Simulation summary

With revTPSS, we obtain for GaAlCuCo₂Ti in Pmm2 (ordered Pmm2 structure with 0% unlike-atom pairs) (remark: doubtful: it includes the strain energy of another functional's geometry) an energy difference ΔE with respect to the Pmm2 arrangement having 50% dissimilar-atom pairs of -1.990 meV atom⁻¹.